First-principles data

1. Tl2CaPbO6 (R3): r2SCAN E(VB) − E(VB−1) 0.00 eV
2. GaMo4Se4S4 (F-43m): r2SCAN average Ga Bader charge 1.07 e, average Mo Bader charge 1.20 e, average Se Bader charge -0.75 e, average S Bader charge -0.72 e
3. Rb7O2Br3 (I4/mmm): HSE06 calculated direct gap Eg^dir 1.70 eV, calculated SOC-corrected band gap 1.70 eV
4. MgHfWO6 (P4_2nm): r2SCAN modulus of rigidity 94.9 GPa, E 243 GPa, Poisson's ratio σ 0.28, crystallographic density Dx 7.73 g/cm³, bulk modulus −V(∂P/∂V) 184 GPa, universal elastic anisotropy (AU) 1.2
5. KLi3Pa2S6 (C2/m): HSE06 calculated direct gap Eg^dir 2.05 eV
6. C22H20Br2N4O6S2 (P-1): r2SCAN+rVV10 Br quadrupolar coupling constant CQ (absolute value) 570 MHz, maximum bromine nuclear quadrupole resonance (NQR) frequency 286 MHz
7. Cu2Ag2Au7 (Imm2): r2SCAN average Bader volume per Cu atom 11.3 Å^3, average Bader volume per Ag atom 15.3 Å^3, average Bader volume per Au atom 19.0 Å^3
8. Zr4Bi3 (I-43d): r2SCAN elastic stiffness C11 196 GPa, elastic stiffness C12 49.0 GPa, elastic stiffness C44 41.6 GPa
9. MgAuAl2 (Cmcm): r2SCAN principal component of the electric field gradient at the magnesium site 2.07 ×10²¹ V/m², magnesium electric field gradient (EFG) asymmetry parameter 0.89, Mg quadrupolar coupling constant CQ (absolute value) 9.95 MHz, maximum magnesium nuclear quadrupole resonance (NQR) frequency 2.68 MHz, principal component of the electric field gradient at the aluminum site -0.31 ×10²¹ V/m², aluminum electric field gradient (EFG) asymmetry parameter 0.93
10. CsAgPmCl5 (C2/c): r2SCAN+rVV10 shifted to the HSE06 gap long-wavelength refractive index 1.72, optical permittivity ε_opt 2.95, real refractive index (589 nm) 1.75, Δn (long-wavelength limit) 0.038, birefringence at 589 nm 0.043, Abbe no. 35
11. NiAlAtO6 (P4_2nm): r2SCAN+U average nickel spin moment with its induced spin polarisation included 2 μ_B
12. TaV2Se2S4 (P3m1): r2SCAN+rVV10 current spin polarization -18 %